| formula | space group | case | theory | remark | electron effective mass m* [mₑ] | measured |
|---|---|---|---|---|---|---|
| Na2CaSe2 | P-3m1, No. 164 | - | HSE06 | - | 0.23 | - |
| AlKO2 | Pbca, No. 61 | ε_biax = +0.8% in the (001) plane | HSE06 | - | 0.43 | - |
| TaYSr2O6 | P2_1/c, No. 14 | P = 4 GPa | r²SCAN | - | 0.77 | - |
| CdLiAgSiS4 | I-4, No. 82 | - | r²SCAN | - | 0.28 | - |
| Ruddlesden-Popper Sr2SnO4 | I4/mmm | at 3 GPa | vdW-DF-cx | - | 0.36 | - |
| BaGa2HfO6 | R-3 | - | HSE06 | - | 0.42 | - |
| C26H18Se2 | P-1, No. 2 | P = 1 GPa | r2SCAN+D3(BJ) | doubtful | 7.65 | - |
| Tl2GeClBr3 | Immm, No. 71 | - | r²SCAN | - | 0.16 | - |
| ordered In0.5Al0.5Se | I-42d, No. 122 | P = 1 GPa | HSE06 | - | 0.32 | - |
| MgRaSbH | P3m1, No. 156 | - | SCAN+rVV10 | - | 0.28 | - |
| TiS3 | P2_1/m, No. 11 | applied [010]–[001] shear of +4.5% | HSE06+D3 | - | 0.72 | - |
| ScInS2 | P63/mmc | +1% biaxial strain in the (10-10) plane | r²SCAN | - | 0.43 | - |
| CdCs2ClI3 | Immm, No. 71 | - | PBEsol | - | 0.44 | - |
| InPbCsCl6 | P312, No. 149 | - | PBEsol | - | 1.17 | - |
| Cd4ZnSTe4 | Cm | - | r²SCAN | - | 0.10 | - |
| C5H5NO3S | P2_1/c, No. 14 | P = 6 GPa | HSE06+D3 | - | 1.51 | - |
| Sn4PdNiOs2Ta4 | I-4, No. 82 | ε_biax = -1.5% in the (001) plane | HSE06 | - | 0.54 | - |
| CFN | P4/nmm | - | optB88-vdW | - | 0.77 | - |
| C16H11BrO | P2_1/c, No. 14 | P = 0.5 GPa | rVV10 | doubtful | 6.80 | - |
| beta-cristobalite SiO2 | I-42d, No. 122 | ε_biax = -2.4% in the (100) plane | SCAN+rVV10 | - | 0.53 | SiO2 (amorphous): electron mass 0.5 m_e (film, tunnelling effective mass, thermally grown thin oxide, Fowler-Nordheim tunnelling) |
| Al2HfF8 | C2/m, No. 12 | ε_biax = -1% in the (010) plane | TM | doubtful | 4.23 | - |
| ordered Mg0.5Cd0.5S0.875Se0.125 | P3m1, No. 156 | - | HSE06 | - | 0.22 | - |
| ZrCu2O3 | P2_1/m, No. 11 | - | r2SCAN+D3(BJ) | - | 1.07 | - |
| AlGa5P2Sb4 | C2, No. 5 | ε_biax = -0.8% in the (001) plane | r²SCAN | - | 0.09 | - |